When Ga substituting for Ir in CaIrO3 (P6322) (1 in 6) is calculated with r2SCAN, the electronic DOS in a window of about ±0.4 eV centered on the Fermi energy is 0.415 states/eV per atom.
When a neutral vacancy on the La sublattice (V_La) (next to 3 Pd) in tetragonal intermetallic La8PtPd5 (I-4) (28-atom supercell) is calculated with r2SCAN+SOC, the electronic DOS in a window of about ±0.4 eV centered on the Fermi energy is 0.859 states/eV per atom.
We ran HSEsol on a substitutional Ge impurity at the Mo site (Ge_Mo) in A15 Mo3Al (1/24 substitution) and found that its electronic DOS in a window of about ±0.4 eV centered on the Fermi energy is 0.361 states/eV per atom.
We ran r2SCAN on cubic intermetallic HfZrIrCo (F-43m) (remark: not the ground state) and found that its electronic DOS in a window of about ±0.4 eV centered on the Fermi energy is 0.512 states/eV per atom, its spin polarisation of the electronic states near the Fermi level is 36.27 % and its largest local spin magnetic moment μ_spin is 1.699 μ_B.
We ran r2SCAN on neutral O in an interstitial position (O_i) in orthorhombic BaGa2Si2 (barium gallium silicide) (Cmcm) (30-atom supercell) and found that its electronic DOS in a window of about ±0.4 eV centered on the Fermi energy is 0.140 states/eV per atom.
When a substitutional As impurity at the Ge site (As_Ge) in cubic Ti4Co7Ge6 (titanium cobalt germanide) (Im-3m) (1/12 substitution) is calculated with HSE06, the electronic DOS in a window of about ±0.4 eV centered on the Fermi energy is 0.623 states/eV per atom.
When a neutral Cu antisite on the In site (Cu_In) in cubic CuIn4AlO8 (copper indium aluminum oxide) (F-43m) (28-atom supercell) is calculated with HSE06, the electronic DOS in a window of about ±0.4 eV centered on the Fermi energy is 0.085 states/eV per atom, the spin polarisation of the electronic states near the Fermi level is -91.29 %, the net μ_spin per cell is 2.032 μ_B and the largest local spin magnetic moment μ_spin is 0.712 μ_B.
We ran r2SCAN on a substitutional Al impurity at the Ga site (Al_Ga) in tetragonal Ca4GaP (calcium gallium phosphide) (P4/mmm) (Al doping level: 12.5%) and found that its electronic DOS in a window of about ±0.4 eV centered on the Fermi energy is 0.409 states/eV per atom.